DFT results

At the DFT-LDA level, a neutral native Sc interstitial (Sc_i) in scandium telluride Sc2Te3 [#12] (30-atom cell, Te-rich) (remark: doubtful: it includes the strain energy of another functional's geometry) shows a defect formation enthalpy ΔH_f of 1.43 eV.
According to DFT (r2SCAN), a neutral Zr vacancy (V_Zr) in NOZr6 [#163] (32-atom cell, from the pure elements) has a defect formation enthalpy ΔH_f of 3.38 eV.
At the hybrid DFT (HSE06) level, a neutral Rh vacancy (Vac_Rh) (next to 4 Pt, 4 Rh and 4 V) in VRh2Pt intermetallic [#40] (32-atom cell, from the pure elements) (remark: doubtful: it includes the strain energy of another functional's geometry) shows a defect formation enthalpy ΔH_f of 2.20 eV.
At the DFT (r2SCAN) level, a neutral Tl vacancy (V_Tl) in palladium silver thallium chloride PdAgTl2Cl6 [#225] (40-atom cell, from the pure elements) (remark: doubtful) shows a defect formation enthalpy ΔH_f of 2.13 eV.
At the hybrid DFT (HSE06) level, a neutral Mo vacancy (site 3 of 3) in Nb6Mo5Rh [C2/m] (24-atom cell, from the pure elements) (remark: doubtful: it includes the strain energy of another functional's geometry) shows a defect formation enthalpy ΔH_f of 2.88 eV.
According to optB88-vdW, a neutral native S interstitial (S_i) in copper bismuth hafnium sulfide CuBiHfS4 [#74] (28-atom cell, from the pure elements) (remark: doubtful: it includes the strain energy of another functional's geometry) has a defect formation enthalpy ΔH_f of 1.20 eV.
According to r2SCAN+D3(BJ), a neutral Se vacancy (V_Se) (site 10 of 10) in hafnium zirconium titanium selenide Hf2Zr2TiSe10 [#156] (45-atom cell, from the pure elements) has a defect formation enthalpy ΔH_f of 4.09 eV.
According to SevenNet-0 (machine-learned potential), a neutral C vacancy (V_C) (site 3 of 4) in zirconium titanium carbide ZrTi5C6 [#123] (48-atom cell, from the pure elements) has a defect formation enthalpy ΔH_f of 0.61 eV.
According to DFT (PBEsol), a neutral Ca-on-La antisite defect (Ca_La) (site 1 of 4) in CaLa9Y2 intermetallic [#123] (24-atom cell, from the pure elements) has a defect formation enthalpy ΔH_f of 0.01 eV.
According to DFT-LDA, a neutral Co vacancy in Ca3CoMnO6 [R-3c] (44-atom cell, from the pure elements) (remark: doubtful: it includes the strain energy of another functional's geometry) has a defect formation enthalpy ΔH_f of 0.89 eV.
According to MACE-MPA-0 (machine-learned potential), a neutral Mg vacancy (V_Mg) (site 1 of 3) in magnesium cadmium zinc oxide Mg3Cd2Zn3O8 [#156] (48-atom cell, from the pure elements) has a defect formation enthalpy ΔH_f of 6.54 eV.
According to r2SCAN+D3(BJ), a neutral Ge interstitial in BaGeOsO6 [P312] (27-atom cell, from the pure elements) has a defect formation enthalpy ΔH_f of -0.90 eV.
At the TM level, a neutral Y vacancy (V_Y) in yttrium titanium niobium germanide Y2TiNbGe2 [#115] (24-atom cell, from the pure elements) (remark: doubtful: it includes the strain energy of another functional's geometry) shows a defect formation enthalpy ΔH_f of 3.91 eV.
According to optB88-vdW, a neutral Au vacancy (V_Au) in HfNiAuAl intermetallic [#164] (32-atom cell, from the pure elements) (remark: doubtful: it includes the strain energy of another functional's geometry) has a defect formation enthalpy ΔH_f of 1.53 eV.
According to hybrid DFT (HSE06), a neutral Cu vacancy (V_Cu) in Sc2IrCu intermetallic [#225] (32-atom cell, from the pure elements) (remark: doubtful: it includes the strain energy of another functional's geometry) has a defect formation enthalpy ΔH_f of 0.57 eV.
At the hybrid DFT (HSE06) level, a neutral O vacancy in Sc3CuO [Cmcm] (30-atom cell, from the pure elements) (remark: doubtful: it includes the strain energy of another functional's geometry) shows a defect formation enthalpy ΔH_f of 6.42 eV.